Simulation summary

1. aqueous conversion of [CeCl2(H2O)6]²⁺ (square antiprismatic, singlet) to [CeCl2(H2O)7]²⁺ (tricapped trigonal prismatic, singlet), water gained or lost referenced to the liquid: r2SCAN-D4/SMD//B3LYP-D4 with no outer waters (remark: not checked against measurements) standard Gibbs energy change at 25 °C 7.4 kJ/mol
2. aqueous conversion of [Cu(C3H5NO2S)(H2O)3] (square pyramidal, doublet, ligand bound by 1 amine N and 1 thiol S) to [Cu(C3H5NO2S)(H2O)2] (square planar, doublet, ligand bound by 1 amine N and 1 thiol S), balanced by liquid water; ligand, in any protonation state: L-cysteinate: PBE0-D3(BJ)/SMD//B3LYP-D4 with no outer waters (remark: not checked against measurements) standard Gibbs energy change at 25 °C 6.2 kJ/mol
3. aqueous conversion of [YCl(OH)(H2O)6]⁺ (dodecahedral, singlet) to [YCl(OH)(H2O)5]⁺ (pentagonal bipyramidal, singlet), water gained or lost referenced to the liquid: r2SCAN-D4/SMD//B3LYP-D4 with no outer waters (remark: not checked against measurements) standard Gibbs energy change at 25 °C 6.4 kJ/mol
4. aqueous conversion of [ZrBr(OH)3(H2O)2] (distorted octahedral, singlet) to [ZrBr(OH)3(H2O)3] (pentagonal bipyramidal, singlet), water gained or lost referenced to the liquid: ωB97M-V/SMD//B3LYP-D4 with no outer waters (remark: not checked against measurements) standard Gibbs energy change at 25 °C 38.4 kJ/mol
5. aqueous conversion of [Ru(C5H8NO2)(H2O)4]²⁺ (octahedral, doublet, ligand bound by 1 amine N and 1 carboxyl O) to [Ru(C5H9NO2)(OH)(H2O)4]²⁺ (octahedral, doublet, ligand bound by 1 carboxyl O, protonated at amine N), balanced by liquid water; ligand, in any protonation state: L-prolinate: LC-ωPBE-D3(BJ)/SMD//B3LYP-D4 with no outer waters (remark: not checked against measurements) standard Gibbs energy change at 25 °C 22.6 kJ/mol
6. aqueous conversion of [Ti(C2H5O2)(OH)3] (distorted trigonal bipyramidal, singlet, ligand bound by 1 alcohol O and 1 alcohol OH, protonated at coordinated alcohol O) to [Ti(C2H5O2)(OH)3(H2O)2] (octahedral, singlet, ligand bound by 1 alcohol O, protonated at alcohol O), balanced by liquid water; ligand, in any protonation state: ethylene glycol: PBE0-D3(BJ)/SMD//B3LYP-D4 with no outer waters (remark: not checked against measurements) standard Gibbs energy change at 25 °C 33.7 kJ/mol
7. aqueous conversion of [Pb(C5H7O2)(H2O)3]⁺ (roughly square pyramidal, singlet, ligand bound by 2 carbonyl O) to [Pb(C5H7O2)]⁺ (bent, singlet, ligand bound by 2 carbonyl O), balanced by liquid water; ligand, in any protonation state: acetylacetonate: LC-ωPBE-D3(BJ)/SMD//B3LYP-D4 with no outer waters (remark: not checked against measurements) standard Gibbs energy change at 25 °C -0.4 kJ/mol
8. aqueous conversion of [Cu(C4H4O6)(H2O)2]⁻ (roughly seesaw, singlet, ligand bound by 2 alcohol OH, protonated at coordinated alcohol O ×2) to [Cu(C4H4O6)(H2O)2]⁻ (seesaw, singlet, ligand bound by 1 alcohol OH and 1 carboxyl O, protonated at alcohol O and coordinated alcohol O), ligand, in any protonation state: L-tartrate: ωB97M-V/SMD//B3LYP-D4 with no outer waters (remark: not checked against measurements) standard Gibbs energy change at 25 °C -2.3 kJ/mol
9. aqueous conversion of [Al(HSO3)(OH)(H2O)4]⁺ (octahedral, singlet, ligand bound by 1 O, protonated at O) to [Al(SO3)(H2O)5]⁺ (octahedral, singlet, ligand bound by 1 O), balanced by liquid water; ligand, in any protonation state: sulfite: LC-ωPBE-D3(BJ)/SMD//B3LYP-D4 with no outer waters (remark: not checked against measurements) standard Gibbs energy change at 25 °C -0.7 kJ/mol
10. the aqueous conversion of [Zn(NH3)3(H2O)3]²⁺ (distorted octahedral, singlet) to [Zn(NH3)3(H2O)2]²⁺ (trigonal bipyramidal, singlet), balanced by liquid water: PBE0-D3(BJ)/SMD//B3LYP-D4 with no outer waters (remark: not checked against measurements) standard Gibbs energy change at 25 °C -17.6 kJ/mol
11. the aqueous conversion of [FeF3(OH)(H2O)2]⁻ (octahedral, sextet) to [FeF3(OH)]⁻ (tetrahedral, sextet), balanced by liquid water: ωB97M-V/SMD//B3LYP-D4 with 12 explicit outer waters and a learned potential's vibrations (remark: not checked against measurements; unsure by about 10 kJ/mol) standard Gibbs energy change at 25 °C 34.0 kJ/mol
12. aqueous conversion of [Hf(CO3)(OH)2(H2O)3] (pentagonal bipyramidal, singlet, ligand bound by 2 O) to [Hf(HCO3)(OH)3(H2O)2] (octahedral, singlet, ligand bound by 1 O, protonated at O), balanced by liquid water; ligand, in any protonation state: carbonate: ωB97M-V/SMD//B3LYP-D4 with 12 explicit outer waters and a learned potential's vibrations (remark: not checked against measurements; unsure by about 10 kJ/mol) standard Gibbs energy change at 25 °C 18.0 kJ/mol
13. aqueous conversion of [Zn(C3H2O4)(H2O)4] (octahedral, singlet, ligand bound by 2 carboxyl O) to [Zn(C3H2O4)(H2O)5] (octahedral, singlet, ligand bound by 1 carboxyl O), balanced by liquid water; ligand, in any protonation state: malonate: PBE0-D3(BJ)/SMD//B3LYP-D4 with no outer waters (remark: not checked against measurements) standard Gibbs energy change at 25 °C 26.2 kJ/mol
14. aqueous conversion of [Ni(C2O4)(OH)(H2O)3]⁻ (octahedral, triplet, ligand bound by 2 carboxyl O) to [Ni(C2O4)(OH)(H2O)4]⁻ (octahedral, triplet, ligand bound by 1 carboxyl O), balanced by liquid water; ligand, in any protonation state: oxalate: PBE0-D3(BJ)/SMD//B3LYP-D4 with no outer waters (remark: not checked against measurements) standard Gibbs energy change at 25 °C 34.5 kJ/mol
15. the aqueous conversion of [Mn(C3H2O4)(H2O)4] (octahedral, sextet, ligand bound by 2 carboxyl O) to [Mn(C3H2O4)(H2O)3] (trigonal bipyramidal, sextet, ligand bound by 2 carboxyl O), balanced by liquid water; ligand, in any protonation state: malonate: r2SCAN-D4/SMD//B3LYP-D4 with no outer waters (remark: not checked against measurements) standard Gibbs energy change at 25 °C 8.0 kJ/mol
16. aqueous conversion of [Co(C3H6NO3)(H2O)4]⁺ (octahedral, quartet, ligand bound by 1 amine N and 1 carboxyl O, protonated at alcohol O) to [Co(C3H6NO3)(H2O)3]⁺ (octahedral, quartet, ligand bound by 1 alcohol OH, 1 amine N and 1 carboxyl O, protonated at coordinated alcohol O), balanced by liquid water; ligand, in any protonation state: L-serinate: ωB97M-V/SMD//B3LYP-D4 with no outer waters (remark: not checked against measurements) standard Gibbs energy change at 25 °C -1.8 kJ/mol
17. aqueous conversion of [Zr(HPO4)(OH)3(H2O)2]⁻ (distorted octahedral, singlet, ligand bound by 1 phosphoryl O, protonated at phosphoryl O) to [Zr(H2PO4)(OH)4(H2O)]⁻ (octahedral, singlet, ligand bound by 1 phosphoryl O, protonated at phosphoryl O ×2), balanced by liquid water; ligand, in any protonation state: phosphate: r2SCAN-D4/SMD//B3LYP-D4 with no outer waters (remark: not checked against measurements) standard Gibbs energy change at 25 °C 9.8 kJ/mol
18. aqueous conversion of [VOCl(OH)2(H2O)]⁻ (trigonal bipyramidal, doublet) to [VOCl(OH)2]⁻ (tetrahedral, doublet), water gained or lost referenced to the liquid: ωB97M-V/SMD//B3LYP-D4 with no outer waters (remark: not checked against measurements) standard Gibbs energy change at 25 °C 16.9 kJ/mol
19. the aqueous conversion of [Cu(C5H7O2)(OH)(H2O)3] (octahedral, doublet, ligand bound by 2 carbonyl O) to [Cu(C5H7O2)(OH)(H2O)] (square planar, doublet, ligand bound by 2 carbonyl O), balanced by liquid water; ligand, in any protonation state: acetylacetonate: ωB97M-V/SMD//B3LYP-D4 with 12 explicit outer waters and a learned potential's vibrations (remark: not checked against measurements; unsure by about 10 kJ/mol) standard Gibbs energy change at 25 °C 7.0 kJ/mol
20. aqueous conversion of [In(NH3)(H2O)5]³⁺ (octahedral, singlet) to [In(NH3)(H2O)6]³⁺ (pentagonal bipyramidal, singlet), water gained or lost referenced to the liquid: LC-ωPBE-D3(BJ)/SMD//B3LYP-D4 with no outer waters (remark: not checked against measurements) standard Gibbs energy change at 25 °C 25.6 kJ/mol
21. aqueous conversion of [TaO(C2H4NO2)(OH)3]⁻ (distorted octahedral, singlet, ligand bound by 1 amine N and 1 carboxyl O) to [Ta(C2H4NO2)(OH)5]⁻ (pentagonal bipyramidal, singlet, ligand bound by 1 amine N and 1 carboxyl O), balanced by liquid water; ligand, in any protonation state: glycinate: PBE0-D3(BJ)/SMD//B3LYP-D4 with no outer waters (remark: not checked against measurements) standard Gibbs energy change at 25 °C 24.8 kJ/mol
22. aqueous conversion of [Bi(H2PO4)(OH)(H2O)4]⁺ (pentagonal pyramidal, singlet, ligand bound by 1 phosphoryl O, protonated at phosphoryl O ×2) to [Bi(HPO4)(H2O)4]⁺ (octahedral, singlet, ligand bound by 2 phosphoryl O, protonated at phosphoryl O), balanced by liquid water; ligand, in any protonation state: phosphate: LC-ωPBE-D3(BJ)/SMD//B3LYP-D4 with no outer waters (remark: not checked against measurements) standard Gibbs energy change at 25 °C 9.8 kJ/mol
23. aqueous conversion of [Co(C2H8N2)2(H2O)2]²⁺ (octahedral, quartet, ligand bound by 4 amine N) to [Co(C2H8N2)2(H2O)2]²⁺ (octahedral, doublet, ligand bound by 4 amine N), ligand, in any protonation state: ethylenediamine: ωB97M-V/SMD//B3LYP-D4 with 12 explicit outer waters and a learned potential's vibrations (remark: not checked against measurements; unsure by about 10 kJ/mol) standard Gibbs energy change at 25 °C 7.0 kJ/mol
24. aqueous conversion of [Au(CH2N5)(H2O)] (linear, singlet, ligand bound by 1 ring N) to [Au(CH3N5)(OH)] (linear, singlet, ligand bound by 1 ring N, protonated at ring N), balanced by liquid water; ligand, in any protonation state: 5-aminotetrazolate: PBE0-D3(BJ)/SMD//B3LYP-D4 with no outer waters (remark: not checked against measurements) standard Gibbs energy change at 25 °C -2.7 kJ/mol